When Ti diffusion along the Σ7 (0001) twist grain boundary in hcp Ru is calculated with r2SCAN (remark: this method missed its lab check), the migration barrier of the Ti_Ru–V_Ru complex in the [3-1-20] direction is 1.96 eV and the migration barrier of the Ti_Ru–V_Ru complex in the [-15-40] direction is 1.96 eV.